{"compound": "cyclo[C(CH(CH3)2)CHCHC(CH3)(O)CHCH](ads) + O(ads) → cyclo[C(CH(CH3)2)CHCC(CH3)(O)CHCH](ads) + OH(ads) on Ru(10-15)", "method": "optB88-vdW//rev-vdW-DF2", "remark": "not checked against measurements", "reaction energy (each species adsorbed separately) [eV]": 0.35}